Crystal & Symmetry & System & Functional & Result & experiment \\
\hline
L10 MnPd & P4/mmm, #123 & uniaxial [110] strain of -2.25%, laterally clamped & HSE06 hybrid DFT & density of states N(E) averaged over approximately EF ± 0.4 eV 0.320 states/eV per atom; ω_max(Γ) of the simulation cell 215.5 cm^-1; largest local magnetic moment (spin contribution) 4.494 Bohr magnetons; strain-induced change in total energy 5.357 meV atom⁻¹; σ (uniaxial, tension positive) -5.162 GPa & unstrained MnPd (CuAuI type, P4/mmm): ordered moment 4.4 μB (for Mn, 298 K, neutron diffraction) \\
V3ZnC2 & P63/mmc, #194 & - & PET-MAD-S 1.6 (machine-learned potential) & B0 164 GPa & - \\
MgBeSn2P2As2 & P1 & +3% biaxial strain in the (001) plane & r2SCAN meta-GGA & wavenumber of the lowest-lying optical phonon at the Brillouin zone centre (negative if imaginary) 85.23 cm^-1 & - \\
BaAu & P63/mmc, #194 & - & HSE03 & wavenumber of the lowest-lying optical phonon at the Brillouin zone centre (negative if imaginary) 44.71 cm^-1 & - \\
NaAsCO & R-3, #148 & - & r2SCAN meta-GGA & density 2.861 g cm⁻³; average nearest-neighbor distance 1.858 angstrom; a-axis lattice constant 15.07 angstrom; lattice parameter c 6.685 angstrom; mean As-site bond distance (CN = 2) 1.735 angstrom & - \\
Ga2Al2Sb3P7 & Imm2 & - & SevenNet-0 (machine-learned potential) & isotropic shear modulus μ (Hill approximation) 12.72 GPa; VRH-averaged elastic modulus E 35.62 GPa; ν_VRH 0.400; isotropic aggregate VP 4.436 km/s; S-wave velocity of the polycrystalline material 1.808 km/s; elastic Debye temperature θD 212.3 K & - \\
Hf2WAl3 & R-3m, #166 & uniaxial strain ∥ [0001]: +3% & PET-OMAD-S (machine-learned potential) & wavenumber of the lowest-lying optical phonon at the Brillouin zone centre (negative if imaginary) 93.64 cm^-1 & - \\
In2Al2PAs3 & R3m, #160 & - & r2SCAN meta-GGA & atomic volume 25 Å3/atom & - \\